Calculated properties

| crystal | symmetry | system | theory | remark | result |
|---|---|---|---|---|---|
| BeLa₃CrS₇ | P6₃ | neutral O at an interstitial site, 24-atom supercell | r²SCAN+rVV10 | not the ground state | calculated largest energy gap near the Fermi level 1.381 eV; calculated energy separation between the highest filled and lowest empty states 1.381 eV |
| Pt3Cu2 | P4/m | - | DFT-PBEsol | - | formation energy per atom -0.09 eV atom⁻¹ |
| CaPtPdGa2 | I-4m2 | Sn substituting for Ga, 1 in 10 | DFT (r2SCAN) | - | energy of substitution 0.50 eV |
| (110) Rh₈Al surface | I4/mmm | 5.7 Å thick | DFT (r2SCAN) | - | calculated bandgap 0.00 eV |
| Sc₃Ti₂TaN₆ | C2/m | neutral Ti vacancy, 36 atoms per supercell, pure elements as reference | DFT-PBEsol | - | E_f 4.07 eV |
| Cd₃HgGe₂Te₈ | C2 | - | hybrid DFT (HSE06) | - | volumetric mass density 5.678 g cm⁻³; average nearest-neighbor distance ⟨dNN⟩ 2.665 angstrom; unit-cell parameter a 9.259 angstrom; cell parameter along the b axis 11.63 angstrom; c lattice constant 9.259 angstrom; lattice angle β of the conventional cell 90.00 deg |
| moissanite-6H (SiC) | - | substitutional Te on the Si site (site 1 of 3), sublattice concentration 1/24 | DFT-PBEsol | doubtful | total spin magnetic moment of the cell 0.336 Bohr magnetons; largest local spin magnetic moment μ_spin 0.019 Bohr magnetons |
| Pb₂HfSnO₆ | R3 | neutral antisite Hf on the Pb sublattice (site 1 of 2), 30 atoms per supercell, pure elements as reference | PET-MAD-S 1.6 (machine-learned potential) | - | E_f -4.05 eV |
| Sc2S2Te | Immm | (010) surface, 12.6 Å film | DFT-PBEsol | - | CBM depth below vacuum 4.41 eV |
| (110) Cd₂OTe surface | I4̄2d | 6.1 Å thick | DFT-PBEsol | - | CBM depth below vacuum 4.35 eV |
| MoVC₂ | P3̄m1 | - | hybrid DFT (HSE06) | doubtful: it includes the strain energy of another functional's geometry | formation energy per atom -0.09 eV atom⁻¹ |
| (100) ZrMnGe₂ surface | P4/nmm | 11.2 Å thick | DFT (r2SCAN) | - | average nearest-neighbor distance ⟨dNN⟩ 2.615 angstrom; height difference between the highest and lowest nuclei in the film 9.832 angstrom; minimum distance between any two atoms 2.487 angstrom |
| NiAg₁₁Sn₄ | Pmm2 | - | DFT-PBEsol | - | density of states within about 0.4 eV of the Fermi energy 0.328 states/eV per atom |
| MnPt₄Fe₅ | P4/m | - | DFT-PBEsol | - | magnetization M 1.90 μB/atom |
| (110) Ta₄Rh₅In surface | P4/mmm | 8.1 Å thick | DFT (r2SCAN) | - | average nearest-neighbor distance ⟨dNN⟩ 2.663 angstrom; height difference between the highest and lowest nuclei in the film 7.079 angstrom; minimum distance between any two atoms 2.585 angstrom |
| Ta2V3W | R-3m | neutral Ta-on-W antisite, 24-atom cell, from the pure elements | PET-MAD-S 1.6 (machine-learned potential) | - | E_f 0.45 eV |
| (101̄1) Pt₂B surface | P6₃/mmc | 4.9 Å thick | DFT-PBEsol | doubtful | density of states within about 0.2 eV of the Fermi energy 0.456 states/eV per atom |
| YSc₇ | Fm3̄m | neutral Sc vacancy (next to 10 Sc and 2 Y), supercell of 32 atoms, under yttrium-rich conditions | OFR2 | doubtful: it includes the strain energy of another functional's geometry | E_f 2.04 eV |
| BaPdO3 | P63mc | (10-10) surface, 19.6 Å film | HISS | - | ionization potential 5.70 eV |
| Zr₂GaSb₃ | P4̄m2 | neutral antisite Ga on the Zr sublattice, 24-atom supercell | DFT (LDA) | - | density of states within about 0.4 eV of the Fermi energy 0.506 states/eV per atom |
| (112̄0) CdZn₃S₂Te₂ surface | P3m1 | 8.3 Å thick | r²SCAN+SOC | doubtful: it includes the strain energy of another functional's geometry | E_surf 0.28 J/m² |
| 1T-NbS₂ | - | substitutional Ta on the Nb site, sublattice concentration 1/9 | r²SCAN+D3(BJ) | - | unit-cell parameter a 3.372 angstrom; c lattice constant 5.880 angstrom; avg. dopant–NN distance (6 neighbors) 2.447 angstrom; change in cell volume per atom 0.197 % |
| AuCu5Zn2 | Pbam | neutral Cu vacancy (site 2 of 3), 32-atom cell, from the pure elements | hybrid DFT (HSE06) | doubtful: it includes the strain energy of another functional's geometry | E_f 0.74 eV |
| Cd₂Zn₄S₂TeSe₃ | C2 | - | hybrid DFT (HSE06) | - | formation energy per atom -0.62 eV atom⁻¹ |